Calculated properties

Within DD-RSH-CAM, Sr on Mg's site in Mg3CdTe4 (space group P-43m) (an ordered alloy) (remark: this charge state isn't settled) is found to have a distance from the Sr atom to its nearest neighbour, Te (charge 0) of 3.14 Å and a displacement of the Sr atom from the lattice site (charge 0) of 0.03 Å.